Computed values

Formula & Symmetry & Method & Bulk modulus K [GPa] \\
\hline
orthorhombic IrMn₃TiHf₃ & Pmmm & PBEsol & 189 \\
tetragonal GaTi₃N & P4/mbm & PBEsol & 178 \\